DFT results

We ran CHGNet 0.3.0 (machine-learned potential) on BaSrTi2O6 [P4mm] (+1.5% biaxial strain in the (001) plane) and found that its cell volume per atom is 13.0 Å³ per atom.